Al<sub>3</sub>PAs<sub>2</sub>(11-20) surface (P3m1), 7.9 Å thick film by vdW-DF-cx (remark: doubtful: it includes the strain energy of another functional's geometry) → γ<sub>surf</sub> 0.99 J m⁻²
ScY<sub>2</sub>AlO<sub>6</sub>(11-20) surface (P-6m2), 7.1 Å thick film by r²SCAN+D3(BJ) → γ<sub>surf</sub> 1.36 J m⁻²
rhombohedral Bi(11-20) surface, 9.2 Å thick film by DFT (PBE) → γ<sub>surf</sub> 0.31 J m⁻²; vs measured: Bi (phase not stated): mean surface energy = 0.5 J/m² (513 K)
AuCuSn<sub>2</sub>(010) surface (Imm2), 10.7 Å thick film by r2SCAN meta-GGA (remark: doubtful: it includes the strain energy of another functional's geometry) → γ<sub>surf</sub> 1.07 J m⁻²
thortveitite-type In<sub>2</sub>Ge<sub>2</sub>O<sub>7</sub>(110) surface, 16.0 Å thick film by PET-OMat-S+D3(BJ) (machine-learned potential) → γ<sub>surf</sub> 1.02 J m⁻²
YPbPS(110) surface (P4/mmm), 5.7 Å thick film by PET-OMAD-S (machine-learned potential) → γ<sub>surf</sub> 0.46 J m⁻²
BSb(110) surface (F-43m), 5.6 Å thick film by DFT (PBE) → γ<sub>surf</sub> 1.21 J m⁻²
LiBO2 (I-42d), (110) surface, 4.5 Å film by PBEsol+D3 (remark: doubtful: it includes the strain energy of another functional's geometry) → γ<sub>surf</sub> 1.31 J m⁻²
NiCu<sub>2</sub>(110) surface (Fm-3m), 5.6 Å thick film by DFT-LDA → γ<sub>surf</sub> 1.73 J m⁻²
rutile VO2 (P42/mnm), (100) surface, 11.5 Å film by DFT (PBE) → γ<sub>surf</sub> 0.46 J m⁻²
FeCoSi<sub>4</sub>(11-20) surface (R-3m), 7.6 Å thick film by DFT-LDA (remark: doubtful: it includes the strain energy of another functional's geometry) → γ<sub>surf</sub> 1.98 J m⁻²
ordered PbS<sub>0.5</sub>Se<sub>0.5</sub>(11-20) surface (R-3m), 8.6 Å thick film by DFT (PBEsol) (remark: doubtful: it includes the strain energy of another functional's geometry) → γ<sub>surf</sub> 0.36 J m⁻²
ZnGa<sub>2</sub>S<sub>4</sub>(101) surface (I-42m), 9.3 Å thick film by DFT (PBEsol) → γ<sub>surf</sub> 0.64 J m⁻²
LiMgAs(100) surface (P4/nmm), 7.9 Å thick film by PET-MAD-S 1.6 (machine-learned potential) → γ<sub>surf</sub> 0.80 J m⁻²
TiB (Pnma), (001) surface, 6.7 Å film by PET-OMat-S (machine-learned potential) → γ<sub>surf</sub> 2.93 J m⁻²
AuNiPdSn(11-20) surface (P3m1), 6.0 Å thick film by DFT (PBEsol) → γ<sub>surf</sub> 1.14 J m⁻²
WMo<sub>2</sub>(10-10) surface (P-3m1), 11.5 Å thick film by DFT-LDA (remark: doubtful: it includes the strain energy of another functional's geometry) → γ<sub>surf</sub> 3.62 J m⁻²
RuCu<sub>2</sub>Al<sub>6</sub>(10-10) surface (P-3m1), 10.6 Å thick film by r2SCAN meta-GGA (remark: doubtful: it includes the strain energy of another functional's geometry) → γ<sub>surf</sub> 1.65 J m⁻²
LaY<sub>3</sub>O<sub>6</sub>(11-20) surface (P3m1), 5.6 Å thick film by r²SCAN+rVV10 → γ<sub>surf</sub> 1.63 J m⁻²
In<sub>3</sub>Al<sub>3</sub>P<sub>3</sub>Sb<sub>2</sub>As(10-10) surface (P31m), 18.9 Å thick film by r2SCAN meta-GGA → γ<sub>surf</sub> 0.30 J m⁻²
Ga2AlSbAs2 (P3m1), (11-20) surface, 8.2 Å film by PBE+D3(BJ) (remark: doubtful: it includes the strain energy of another functional's geometry) → γ<sub>surf</sub> 0.74 J m⁻²
CoNiGe2 (Pmc21), (010) surface, 11.9 Å film by DFT-LDA → γ<sub>surf</sub> 2.32 J m⁻²
ordered Mg<sub>0.75</sub>Zn<sub>0.25</sub>O(010) surface (C2/m), 4.5 Å thick film by RPBE (remark: doubtful: it includes the strain energy of another functional's geometry) → γ<sub>surf</sub> 1.83 J m⁻²
β-Sn(001) surface (I4<sub>1</sub>/amd), 12.1 Å thick film by DFT (PBE) → γ<sub>surf</sub> 0.39 J m⁻²; vs measured: Sn (I41/amd): mean surface energy = 0.685 J/m² (in Sn vapour, wire stretching)